{"compound": "OH-terminated amorphous MoO3 (4.1 groups/nm², a model for natively oxidized Mo) relative to OH-terminated amorphous SiO2 (4.1 groups/nm²)", "system": "initial uptake of MoOF4 with no inhibitor, P_prec = 10 Pa", "method": "transition-state theory on ωB97M-V//r2SCAN+rVV10 (no better than guessing on published processes)", "remark": "r2SCAN+rVV10 missed its lab check on sticking probabilities; first steps on ideal surfaces, not a film's selectivity; one patch of a glass that a learned potential made; the slab has a lower form; this approach missed its lab check on selectivity; uptake on oxidised Mo is rough", "log10 of the uptake rate on oxidised Mo over that on SiO2 at 250 °C": -4.3, "log10 of the uptake rate on oxidised Mo over that on SiO2 at 400 °C": -2.7, "log10 of the uptake rate on oxidised Mo over that on SiO2 at 550 °C": -1.8}